DFT results

| compound | space group | system | theory | remark | result |
|---|---|---|---|---|---|
| CsYbCl3 | R-3m | K substituting for Cs, 1 in 7 | r²SCAN | - | calculated largest eigenvalue gap in the neighborhood of the Fermi level 0.925 eV; calculated energy gap between occupied and unoccupied states 0.925 eV |
| BaPtGa$_3$ | I4mm, tetragonal | neutral Ga-on-Pt antisite (GaPt), cell size N$_{atoms}$ = 25 | MS0 | - | mean density of states in a window of roughly ±0.4 eV centred on E$_F$ 0.458 states/eV per atom |
| Ba2HgPSb | P-1 | neutral P vacancy, 30-atom cell | r²SCAN | - | largest host-atom relaxation distance 0.649 Å |
| Pt$_4$Mg$_5$Ga | C2/m, monoclinic | - | PBEsol | - | mean density of states in a window of roughly ±0.4 eV centred on E$_F$ 0.412 states/eV per atom; excess enthalpy over a mechanical mixture of P$\bar{3}$m1 Pt$_2$Mg$_3$ and P$\bar{3}$m1 Pt$_2$Ga$_3$ -15.33 meV per atom |
| hexagonal Sb2Te | P-3m1 | - | r2SCAN+rVV10 | - | mean density of states in a window of roughly ±0.4 eV centred on E$_F$ 0.156 states/eV per atom |
| TiMo2Al | F-43m | (110) surface, 8.8 Å film | r2SCAN+rVV10 | - | surface energy 2.47 J m⁻² |
| PtNi$_3$O$_6$ | R3, rhombohedral | Au substituting for Ni (AuNi) (site 3 of 3), 1 out of 12 | r²SCAN | - | lattice parameter along the a axis 5.031 Å; c-axis lattice parameter 13.64 Å; mean dopant-site bond length (CN = 6) 2.066 Å; change in cell volume per atom 2.713 % |
| Nb$_3$In | Pm$\bar{3}$n, cubic | Hf substituting for In (HfIn), 1 out of 8 | r²SCAN | - | mean density of states in a window of roughly ±0.4 eV centred on E$_F$ 1.134 states/eV per atom |
| Sn$_3$Si$_4$Ge$_7$ | Imm2, orthorhombic | neutral Si-on-Sn antisite (SiSn) (site 1 of 3), cell size N$_{atoms}$ = 28 | r²SCAN | - | mean outward NN displacement Δr around the defect -0.175 Å; largest host-atom relaxation distance 0.189 Å |
| ordered Mg$_{0.375}$Zn$_{0.625}$Se$_{0.5}$Te$_{0.5}$ | Pm, monoclinic | Br substituting for Te (BrTe) (site 3 of 4), 1 out of 8 | r²SCAN | - | substitutional energy 0.85 eV |
| Y$_2$Pt$_3$AlGe$_4$ | P$\bar{4}$m2, tetragonal | In substituting for Ge (InGe) (site 3 of 3), 1 out of 16 | PBEsol | doubtful | mean density of states in a window of roughly ±0.4 eV centred on E$_F$ 0.318 states/eV per atom |
| Rb | I4/mmm | (001) surface, 16.0 Å film | HISS | doubtful: it includes the strain energy of another functional's geometry | surface energy 0.09 J m⁻² |
| NaSrRhF6 | P312 | substitutional La impurity at the Sr site (La_Sr), doped with 16.7% lanthanum | WC | - | calculated largest eigenvalue gap in the neighborhood of the Fermi level 1.669 eV; calculated energy gap between occupied and unoccupied states 0.000 eV |
| IrNiSn$_4$ (101) | P4/mmm, tetragonal | slab thickness = 10.9 Å | r2SCAN+rVV10 | - | surface energy 0.92 J m⁻² |
| TiZr$_2$TaSe$_8$ | C2/m, monoclinic | As substituting for Se (AsSe) (site 1 of 4), 1 out of 16 | r²SCAN | - | mean density of states in a window of roughly ±0.4 eV centred on E$_F$ 0.314 states/eV per atom |
| ordered W$_{0.5}$Mo$_{0.5}$SeTe | P$\bar{3}$m1, trigonal | As substituting for Te (AsTe) (site 2 of 2), 1 out of 16 | MACE-MPA-0+D3(BJ) (machine-learned potential) | - | substitutional energy 0.17 eV |
| Ta$_4$W$_3$Ru | Pmmm, orthorhombic | neutral Ta-site vacancy (VTa) (next to 8 W), cell size N$_{atoms}$ = 32 | r2SCAN+rVV10 | - | mean density of states in a window of roughly ±0.4 eV centred on E$_F$ 0.584 states/eV per atom |
| Ta2CS2 | - | sheet | HSE06 | - | mean density of states in a window of roughly ±0.4 eV centred on E$_F$ 0.221 states/eV per atom |
| Ta3Fe | Pm-3n | neutral Fe vacancy, 32-atom cell | PBEsol | - | mean density of states in a window of roughly ±0.4 eV centred on E$_F$ 0.795 states/eV per atom |
| orthorhombic UB$_2$C (001) | - | slab thickness = 4.1 Å | r²SCAN | - | mean nearest-neighbor separation 1.713 Å; z$_{max}$ − z$_{min}$ of the slab's atomic positions 2.597 Å; shortest nearest-neighbor distance 1.470 Å |
| MnIn2GeO6 | R3 | Ga substituting for Mn, 1 in 4 | LDA | doubtful: it includes the strain energy of another functional's geometry | substitutional energy 0.00 eV |
| Sr$_2$AuAg$_3$Al$_4$ | C222, orthorhombic | Sn substituting for Al (SnAl) (site 2 of 3), 1 out of 12 | r2SCAN+SOC | - | substitutional energy -0.24 eV |
| Nb4MoNi | P4/mmm | - | SOGGA | - | volume per atom 15.8 Å^3/atom |
| Hf3Ti7Ga3Sb3 | P-62m | neutral Ti-on-Sb antisite, 32-atom cell | TM | - | mean density of states in a window of roughly ±0.4 eV centred on E$_F$ 0.823 states/eV per atom |